Simulation summary

Q: What does r2SCAN+rVV10 give for HgPSe2S (P-1)?
A: The energy separation between the two highest valence bands is 0.44 eV.

Task: estimate the r2SCAN+rVV10 result for TbSb3S6 (P21/m).
Answer: energy separation between the two highest valence bands 0.31 eV

Task: estimate the r2SCAN+rVV10 result for BaGaSb (P3m1).
Answer: energy separation between the two highest valence bands 1.21 eV

Task: estimate the r²SCAN result for Au1 Bi1 F6 (P4₁2₁2, tetragonal).
Answer: energy separation between the two highest valence bands 0.00 eV

Task: estimate the r²SCAN result for SnP2O7 (P21/c).
Answer: energy separation between the two highest valence bands 0.00 eV

Q: What does r2SCAN+rVV10 give for C₆H₁₆FeN₂O₆P₂ (P1̄, triclinic)?
A: The energy separation between the two highest valence bands is 0.16 eV.

Q: What does r2SCAN+rVV10 give for C₄H₅O₄NS (P1̄, triclinic)?
A: The energy separation between the two highest valence bands is 0.20 eV.

Task: estimate the r2SCAN+rVV10 result for S3 Sr1 Te1 (Pnma, orthorhombic).
Answer: energy separation between the two highest valence bands 0.00 eV

Task: estimate the r2SCAN+rVV10 result for C₅H₆N₂O₄ (C2/c, monoclinic).
Answer: energy separation between the two highest valence bands 0.00 eV

Task: estimate the r2SCAN+rVV10 result for Fr3 O6 Rb1 Te2 (P3̄m1, trigonal).
Answer: energy separation between the two highest valence bands 0.00 eV

Q: What does r2SCAN+rVV10 give for C₂₄H₁₂B₂N₄S₄ (P1̄, triclinic)?
A: The energy separation between the two highest valence bands is 0.12 eV.

Task: estimate the r2SCAN+rVV10 result for C₁₇H₁₅ClO₃S (P1̄, triclinic).
Answer: energy separation between the two highest valence bands 0.07 eV

Task: estimate the r2SCAN+rVV10 result for Cs2CaCu2Cl6 (C2/m).
Answer: energy separation between the two highest valence bands 0.00 eV

Q: What does r2SCAN+rVV10 give for Al1 Cl3 O2 S1 (P1̄, triclinic)?
A: The energy separation between the two highest valence bands is 0.01 eV.

Q: What does r2SCAN+rVV10 give for CuGa6Sb7Te8Cl24 (P-1)?
A: The energy separation between the two highest valence bands is 0.27 eV.

Q: What does r2SCAN+rVV10 give for Ba1 Ca1 Ge1 Se4 (P2₁/m, monoclinic)?
A: The energy separation between the two highest valence bands is 0.22 eV.

Q: What does r²SCAN give for La1 O4 V1 (I4₁/a, tetragonal)?
A: The energy separation between the two highest valence bands is 0.00 eV.

Task: estimate the r2SCAN+rVV10 result for Ca2 Pb1 Se4 Sr1 (P2/m, monoclinic).
Answer: energy separation between the two highest valence bands 0.51 eV

Q: What does r²SCAN give for Li3Dy2ErS6 (C2/m)?
A: The energy separation between the two highest valence bands is 0.06 eV.

Q: What does r2SCAN+rVV10 give for C₇H₃O₂N₂Cl (P1̄, triclinic)?
A: The energy separation between the two highest valence bands is 0.30 eV.

Q: What does r²SCAN give for Ca2 Cd1 F9 Rb3 (P3̄m1, trigonal)?
A: The energy separation between the two highest valence bands is 0.00 eV.

Q: What does r²SCAN give for TlZnAsO4 (P21)?
A: The energy separation between the two highest valence bands is 0.00 eV.

Task: estimate the r²SCAN result for LiNd4AgO8 (Cmmm).
Answer: energy separation between the two highest valence bands 0.00 eV

Q: What does r2SCAN+rVV10 give for Ge1 Rb1 S4 Sm1 (P2₁/m, monoclinic)?
A: The energy separation between the two highest valence bands is 0.25 eV.